First-principles data

HSE06 on r2SCAN geometries predicts that an O atom (neighbours Ga at 1.88 Å (which has 4 O), Zn at 2.09 Å (5 O), In at 2.21 Å (4 O), In at 2.36 Å (5 O); 3.15 Å from the defect) at an O vacancy (charge +1; the missing O was bonded to 2 In and 1 Zn; nearest metals In at 1.9 Å, In at 1.9 Å, Zn at 2.9 Å, Zn at 3.4 Å and Ga at 3.6 Å) in amorphous-phase InGaZnO4 (remark: a learned potential made the glass; this form is never the stable one in HSE06) has a s contribution to the local spin moment in the PAW sphere of 0.009 electrons and a p-projected spin density integrated over the atomic PAW sphere of 0.089 electrons.